DFT results

PET-OMAD-S (machine-learned potential) predicts that InGaAl2Sb4 (space group Pmm2) (P = 4 GPa) (remark: without LO-TO splitting) has a highest zone-center phonon of 338 cm⁻¹.
PET-OMat-S (machine-learned potential) predicts that Zn3GeO4 (space group Cm) (P = 2 GPa) has a volume of 13 Å³ per atom.